YbNi4B (P6/mmm): calculated and measured properties

Lattice constant a: calculated: PBEsol 4.908 Å | lab: 4.938 Å (298 K)
Lattice constant c: calculated: PBEsol 6.815 Å | lab: 6.929 Å (298 K); 6.928 Å (298 K)